Simulation summary

rVV10 run on CuCrBr4 (P2/m), isolated sheet, 2L finished: average DOS within approximately ±0.2 eV of the Fermi level = 0.507 states/eV per atom, DOS spin polarization near EF = 87.54 %, maximum local spin moment = 2.857 μ_B
PBE+SOC run on ScRu, (110) surface slab, ~9 Å thick (remark: doubtful: the average over energy may be far from the value at the Fermi level itself, and can even change the other way) finished: average DOS within approximately ±0.2 eV of the Fermi level = 0.954 states/eV per atom
GGA-PBEsol run on PdPb2Sn2 (100) (P2/c), thickness t = 6.0 Å (remark: doubtful) finished: average DOS within approximately ±0.2 eV of the Fermi level = 0.408 states/eV per atom
GGA-PBEsol run on CoNiSi2 (Pmn21), (010) surface, 10.3 Å film finished: average DOS within approximately ±0.2 eV of the Fermi level = 0.686 states/eV per atom
GGA-PBEsol run on TaW2Mo (010) (Cmm2), thickness t = 9.0 Å finished: average DOS within approximately ±0.2 eV of the Fermi level = 0.700 states/eV per atom
GGA-PBE run on nickel, (111) surface slab, approximately 10 Å thick, with Co on the outermost Ni sites finished: average DOS within approximately ±0.2 eV of the Fermi level = 1.266 states/eV per atom, DOS spin polarization near EF = -74.17 %, maximum local spin moment = 1.802 μ_B
GGA-PBEsol run on iridium (001), thickness t = 3.8 Å finished: average DOS within approximately ±0.2 eV of the Fermi level = 1.805 states/eV per atom
PW91 run on BaSrRuO4 (I4mm), (100) surface, 7.8 Å film finished: average DOS within approximately ±0.2 eV of the Fermi level = 0.649 states/eV per atom
GGA-PBEsol run on W2MoTaN4 (11-20) (P3m1), thickness t = 5.8 Å finished: average DOS within approximately ±0.2 eV of the Fermi level = 0.529 states/eV per atom
optB88-vdW run on HfZr2N3 (P-3m1), (10-10) surface, 11.1 Å film finished: average DOS within approximately ±0.2 eV of the Fermi level = 0.373 states/eV per atom
GGA-PBEsol run on WRuO4 (Cmmm), (010) surface, 3.4 Å film finished: average DOS within approximately ±0.2 eV of the Fermi level = 1.123 states/eV per atom
optB88-vdW run on HfRe2 (10-10) (P6_3/mmc), thickness t = 13.6 Å finished: average DOS within approximately ±0.2 eV of the Fermi level = 0.764 states/eV per atom
r²SCAN+D3(BJ)-ATM run on InGaSb2 (Cm), (010) surface, 5.7 Å film finished: average DOS within approximately ±0.2 eV of the Fermi level = 0.348 states/eV per atom
WC run on L12 PdCu3 (111), thickness t = 6.4 Å (remark: doubtful) finished: average DOS within approximately ±0.2 eV of the Fermi level = 0.357 states/eV per atom
GGA-PBE run on Mn3Al (Fm-3m) (remark: not the ground state; doubtful: the run may have ended in a false, metastable or unconverged electronic or spin state) finished: average DOS within approximately ±0.2 eV of the Fermi level = 1.344 states/eV per atom, average electron speed at the Fermi level = 1.505 10⁵ m/s, DOS spin polarization near EF = 19.06 %, maximum local spin moment = 1.052 μ_B
DFT-LDA run on NiAl2 (001) (Immm), thickness t = 8.0 Å finished: average DOS within approximately ±0.2 eV of the Fermi level = 0.500 states/eV per atom